First-principles data

triclinic C2H7N3O2 (space group P-1) was studied in r2SCAN+D3(BJ), where its electron effective mass m* equals 3.23 m₀.